DFT results

Compound	Symmetry	System	Method	Bulk modulus K [GPa]
InAl2As2Sb	Cm	on the lattice of InAl2P2Sb	DFT-r2SCAN	84
VRuGa	P6_3/mmc	cell parameters taken from VNiGa	DFT-PBEsol	312
Ni2CuSn	P4/mmm	-	DFT-PBEsol	173
C16H22S8	P-1	-	rVV10	12
CsBaBi	P4/nmm	at 3 GPa	DFT-r2SCAN	23
Mg4Pd3In	P4/mmm	-	DFT-PBEsol	86
Sc4PbTe3	Pm-3m	-	DFT-PBEsol	70
ZrPd3Ge2Si2	Pm	cell parameters taken from ZrCo3Ge2Si2	DFT-r2SCAN	250